Compound  Functional  Remark  ΔH_298K for the reaction [kJ/mol]
gas-phase reaction PbH2 → Pb + H2  ωB97M(2)//PBE0-D3(BJ)  not checked against measurements; spin-orbit coupling is treated only roughly  -46.4